Computed values

Q: What does HSE06 give for the Ni_Mg defect in MgZnO2 in Pmc21, no. 26 (ordered alloy) (remark: less sure for a partly filled d or f shell; the host's gap may be too narrow; this method missed its lab check)?
A: The charge-state transition level (0/+) referenced to the VBM is 1.54 eV and the charge-state transition level (0/+) under the CBM is 2.32 eV.

Q: What does r2SCAN give for the N_O–Ga_Al pair in theta-alumina (charge -1, at a 4-fold site of O, Cs symmetry, atom: the defect's N, with 1 Ga and 3 Al as neighbours)?
A: The largest wavenumber from the one-atom partial Hessian (rest of the lattice frozen) is 869 cm-1, the middle principal Einstein frequency of the atom with the rest of the lattice held fixed is 667 cm-1 and the Einstein wavenumber along the softest principal axis (all other atoms fixed) is 617 cm-1.

Q: What does r2SCAN give for an unsupported 0.64-nm-thick nanosheet with (110) faces, made of OsAl in Pm-3m, no. 221 (3-layer slab at 300 K, current in the [001] direction, from site projections within atomic spheres)?
A: The proportion of the total ballistic conductance G_bal on the Al and Os atoms of plane 1 from the top is 31.7 % and the proportion of the total ballistic conductance G_bal on the Al and Os atoms of plane 2 from the top is 36.7 %.

Q: What does r2SCAN give for C_O with added F near the a-HfO2/a-InGaZnO4 interface (depth in a-InGaZnO4 = 3.1 Å, relative to interface 1) (remark: one site in one model; includes a wider rearrangement of the stack; an unsure charge correction; not checked against measurements)?
A: The reaction energy for defect passivation using F2 molecules as source or sink of atoms, Fermi level at the middle of the amorphous InGaZnO4 band gap (exothermic negative) is -2.52 eV and the passivation energy relative to HF less 1/2 H2, EF at midgap of amorphous InGaZnO4 (negative if exothermic) is 0.30 eV.

Q: What does harmonic transition-state theory on r²SCAN+rVV10//rev-vdW-DF2 give for the surface reaction H2O2(ads) + Cl(ads) → OOH(ads) + HCl(ads) on Co(0001) (remark: the same calculation in rev-vdW-DF2 missed its lab check on barriers; only an estimate, as no saddle converged; a reactant or product has no intact minimum)?
A: The log10(kf/s⁻¹) at 200 °C, per site at unit coverages is 0.6, the log10(kf/s⁻¹) at 300 °C, per site at unit coverages is 2.8 and the log10(kf/s⁻¹) at 400 °C, per site at unit coverages is 4.3.

Task: estimate the ωB97X-D3(BJ) result for an intermediate of the gas-phase oxidative addition RhCl3 + GeH4 → RhH(GeH3)Cl3 (singlet, with both the old and the new bonds) (remark: a ground state's spin is unsure).
Answer: relative entropy at 298 K and 1 bar (vs. separated reactants) -136.7 J/(mol K)

Task: estimate the r2SCAN result for Si on Ge's site next to interstitial O in diamond-cubic Ge in Fd-3m (at the measured lattice, charge 0, Cs symmetry, local vibrational mode: the 3rd highest of 4, mainly a stretch of Ge-Si).
Answer: fractional contribution of the defect's silicon atom to the kinetic energy of the mode 0.80, fractional contribution to the mode kinetic energy from a Ge neighbour 2.37 Å away from the Si of the defect 0.14, greater of the fractional contributions to the mode kinetic energy from the 2 Ge neighbours 2.38 Å away from the Si of the defect 0.02, fraction of the mode's kinetic energy on a Ge atom 2.38 Å from the defect's Si atom (smaller fraction of 2 such atoms) 0.02 and angular deviation from ⟨111⟩ of the motion of the silicon atom in the defect 3 °

Q: What does transition-state theory on ωB97M-V//r²SCAN+rVV10 give for the reaction Mg(C5H5)2(g) + H* → MgC5H5* + C5H6(g) (exchange with a surface group; the molecule's C atom bonds to the surface group's H atom, and the rest of the molecule stays on the surface) at a surface P atom on H:GaP(001)-2×2 (one H per dimer, 1.18 nm² cell) (remark: not checked against measurements)?
A: The log10 of the rate constant in s⁻¹ from the adsorbed state at 400 °C is 5.2, the log10 of the rate constant in s⁻¹ from the adsorbed state at 550 °C is 6.6 and the log10 of the rate constant in s⁻¹ from the adsorbed state at 700 °C is 7.6.

Q: What does r²SCAN with semicore states give for a Ga atom (bonded to 4 O at 1.83 to 1.86 Å) (the higher in coupling of 2 such) in amorphous ternary oxide containing gallium and zinc in a mole ratio of 1 to 1 (quenched sample no. 6, free of defects) (remark: such values missed their lab check; a learned potential made the glass)?
A: The ⁷¹Ga NMR quadrupolar coupling parameter C_Q is -9.5 MHz.

Task: estimate the HSE06 result for In on Hf's site near the interface of amorphous HfO2 on amorphous In3GaZn2O8 (0.0 Å into the amorphous In3GaZn2O8 from interface 1, at a site bonded to 6 O) (remark: one site in one model; involves a charge at which the stack's own anions bond to each other; this method missed its lab check; includes rebonding).
Answer: configuration coordinate displacement ΔQ for the +1/-1 transition 10.5 amu^½ Å

Q: What does r²SCAN with HSE06 band edges give for Fe on Si's site in ZrSiO4 in I41/amd (remark: such peaks were too low in GaN; this method missed its lab check on levels)?
A: The peak emission energy Eem for electron capture at charge 0 (if radiative) is 2.91 eV.

Q: What does r²SCAN ΔSCF on r²SCAN+rVV10 geometries give for an O atom (in C4H11HfO2; bonded to C and Hf; one of 2 alike) of the adsorbed product of the step O-Hf(OEt)3* → O-HfH(OEt)2* + MeCH=O (earlier: Hf(OEt)4 monomer binds at O-H and loses OEt as EtOH) on low-cristobalite SiO2 (101) facet terminated by single silanols at 4.9/nm² (adsorbate coverage of 0.61 per nm²) (remark: its lab check passed, but had no case like this; the product may have lower forms)?
A: The O 1s BE (vs. E_vac of the adsorbate-free surface, one-point calibration to experiment) is 536.83 eV, the XPS chemical shift of O 1s from the substrate component is -1.14 eV, the initial-state part of BE(O 1s) − BE(substrate O 1s) is -0.65 eV and the final-state component of the O 1s CLS (referenced to the substrate line) is -0.49 eV.

Task: estimate the HSE06 result for Zn on Ga's site next to a vacancy of O in beta-Ga2O3 in C2/m (charge 0, spin 1/2, on the O site with 3 Ga at a mean 1.91 Å and the Ga site with 6 O at a mean 2.00 Å, about C1 symmetry, nucleus: Ga with 3 O at 1.84 to 1.88 Å, with the most spin) (remark: this charge is never the stable one; the isotropic part lacks core polarization).
Answer: gallium-69 hyperfine parameter along the principal axis of weakest coupling 2383 MHz, ⁶⁹Ga A-tensor eigenvalue of intermediate magnitude 2384 MHz and ⁶⁹Ga A-tensor eigenvalue of largest magnitude 2618 MHz

Q: What does HSE06 give for the Mg_Hf–C_O pair in HfZrO4 (HZO) in Pc, no. 7 (polar orthorhombic phase, Hf and Zr in alternate (001) planes, charge +1, spin 1/2, on the O site with 2 Hf and 1 Zr at a mean 2.11 Å, about C1 symmetry, nucleus: O with 1 Mg at 2.03 Å, 2 Zr at 2.15 to 2.17 Å and 1 Hf at 2.22 Å, 3.22 Å from the atom with the most spin) (remark: this charge is never the stable one)?
A: The net p-electron spin within the atom's projector augmented-wave sphere is 0.009 electrons.

Task: estimate the B3LYP-D4/C-PCM with no outer waters result for the dication [Fe(NH2OH)2(H2O)4]²⁺ in water (octahedral, quintet, ligand bound by 1 O on N and 1 amine N, protonated at O on N and amine N; ligand, in any protonation state: hydroxylamine).
Answer: bond length from Fe to the ligand's O on N 2.066 Å, Fe–N(amine) bond length 2.230 angstrom, shortest Fe–Ow bond distance 2.155 angstrom and longest Fe–water bond distance 2.204 angstrom

Q: What does a mean-field microkinetic model on RPBE//rev-vdW-DF2 (worse than guessing on published processes) give for CoSi2-on-CoSi2(110) thermal ALD (Co/Si-terminated starting surface, CoH(PF3)4 pulse then SiH3N(CH3)2 pulse) (doses: 10 Pa for 2 s then 100 Pa for 10 s, with 5 s purges) (remark: this model missed its lab check; growth from the precursor alone may be false; some by-products' volatility is assumed; saturation is unsure, as dense layers rebuild the surface; no growth of CoSi2, with solid C favoured; that may be false, as this functional puts deposition too far uphill)?
A: The net Co deposition per ALD cycle at 300 °C is 0.00 atoms/nm², the net Si deposition per ALD cycle at 300 °C is 0.0061 atoms/nm², the net Co deposition per ALD cycle at 400 °C is 0.00 atoms/nm² and the net Si deposition per ALD cycle at 400 °C is 0.0056 atoms/nm².